First-principles data

crystal; space group; functional; remark; E_f [eV/atom]
Al₃As₂Sb; P31m, trigonal; DFT-PBEsol; -; -0.3
Mo₃NbCN₃; Amm2, orthorhombic; LAK; doubtful: it includes the strain energy of another functional's geometry; -0.4